At the detailed balance with unit sticking on RPBE//rev-vdW-DF2 level, CH3CHCH2 adsorbed on Si-terminated PtSi(011) (axes b < a < c) (remark: the same calculation in rev-vdW-DF2 missed its lab check on binding energies) shows a log10(kd/s⁻¹) for desorption at 200 °C of 7.0, a log10(kd/s⁻¹) for desorption at 300 °C of 8.9 and a log10(kd/s⁻¹) for desorption at 400 °C of 10.1.

At the detailed balance with unit sticking on rev-vdW-DF2 level, CpH adsorbed on Ni(111) (remark: this method missed its lab check on binding energies) shows a log10(kd/s⁻¹) for desorption at 200 °C of -0.6, a log10(kd/s⁻¹) for desorption at 300 °C of 2.6 and a log10(kd/s⁻¹) for desorption at 400 °C of 4.7.

At the detailed balance with unit sticking on optB88-vdW//rev-vdW-DF2 level, NiF2 on the Ni/Si-terminated NiSi(010) surface (b < a < c setting) (remark: the same calculation in rev-vdW-DF2 missed its lab check on binding energies; some starts fell apart, so it may be short-lived) shows a log10(kd/s⁻¹) for desorption at 200 °C of -17.5, a log10(kd/s⁻¹) for desorption at 300 °C of -11.6 and a log10(kd/s⁻¹) for desorption at 400 °C of -7.4.

At the detailed balance with unit sticking on r2SCAN+rVV10//rev-vdW-DF2 level, BHI2 adsorbed on Mo(321) (remark: the same calculation in rev-vdW-DF2 missed its lab check on binding energies; some starts fell apart, so it may be short-lived) shows a log10(kd/s⁻¹) for desorption at 200 °C of 0.7, a log10(kd/s⁻¹) for desorption at 300 °C of 3.5 and a log10(kd/s⁻¹) for desorption at 400 °C of 5.4.

According to detailed balance with unit sticking on r2SCAN+rVV10//rev-vdW-DF2, Al(N(CH3)2)2Br adsorbed on the Al-terminated γ-TiAl(110) surface (remark: the same calculation in rev-vdW-DF2 missed its lab check on binding energies; the slab's lower magnetic state isn't used) has a log10(kd/s⁻¹) for desorption at 200 °C of -11.9, a log10(kd/s⁻¹) for desorption at 300 °C of -6.4 and a log10(kd/s⁻¹) for desorption at 400 °C of -2.5.

At the detailed balance with unit sticking on RPBE//rev-vdW-DF2 level, AlClI2(ads) on CoAl(110) with Al/Co termination (remark: the same calculation in rev-vdW-DF2 missed its lab check on binding energies; an adsorbate has partly split; some starts fell apart, so it may be short-lived) shows a log10(kd/s⁻¹) for desorption at 200 °C of -4.1, a log10(kd/s⁻¹) for desorption at 300 °C of -0.4 and a log10(kd/s⁻¹) for desorption at 400 °C of 2.2.

According to detailed balance with unit sticking on r2SCAN+rVV10//rev-vdW-DF2, SiF4 adsorbed on the Ir(111) surface (remark: the same calculation in rev-vdW-DF2 missed its lab check on binding energies) has a log10(kd/s⁻¹) for desorption at 200 °C of 11.7, a log10(kd/s⁻¹) for desorption at 300 °C of 12.2 and a log10(kd/s⁻¹) for desorption at 400 °C of 12.4.

According to detailed balance with unit sticking on rev-vdW-DF2, C2H4(ads) on Mo3Si(110) with Si termination (remark: this method missed its lab check on binding energies) has a log10(kd/s⁻¹) for desorption at 200 °C of 8.6, a log10(kd/s⁻¹) for desorption at 300 °C of 10.0 and a log10(kd/s⁻¹) for desorption at 400 °C of 10.9.